Ba2Mg15Al2 intermetallic (No. 166); DFT (r2SCAN); elastic constant C11: 72.7 GPa; elastic constant C12: 18.5 GPa; elastic constant C13: 11.1 GPa; elastic constant C33: 85.3 GPa; elastic constant C44: 28.2 GPa; elastic constant C14: 0.8 GPa
Ti6Os7Al16 intermetallic (No. 225); DFT (r2SCAN); elastic constant C11: 231 GPa; elastic constant C12: 132 GPa; elastic constant C44: 111 GPa
MnCu6Zn (C2/m); DFT (r2SCAN); elastic constant C46: -4.7 GPa
CuNiF4 (P21/c); r2SCAN+U; elastic constant C46: -25.4 GPa
Mg6RhAg2 (P-3m1); DFT (r2SCAN); elastic constant C11: 120 GPa; elastic constant C12: 46.2 GPa; elastic constant C13: 26.2 GPa; elastic constant C33: 129 GPa; elastic constant C44: 22.3 GPa; elastic constant C14: -18.6 GPa
Au4BiSb3 (Pm-3m); DFT (r2SCAN); elastic constant C11: 175 GPa; elastic constant C12: 47.5 GPa; elastic constant C44: 7.3 GPa
BiHP4O12 (No. 2); DFT (r2SCAN); elastic constant C45: -3.2 GPa; elastic constant C46: 0.8 GPa; elastic constant C56: -8.1 GPa
type-V clathrate elemental silicon; DFT (r2SCAN); elastic constant C11: 148 GPa; elastic constant C12: 49.0 GPa; elastic constant C13: 49.4 GPa; elastic constant C33: 149 GPa; elastic constant C44: 50.4 GPa